Simulation summary

* rhombohedral CrAgSeTe(11-20) surface in R3m, #160, film 3.8 angstroms in thickness: DFT-PBEsol work function 4.63 eV
* trigonal TiPI in P3m1, #156: r²SCANh theoretical widest band gap in the vicinity of the Fermi level 1.389 eV, theoretical ε(lowest unoccupied) − ε(highest occupied) 1.389 eV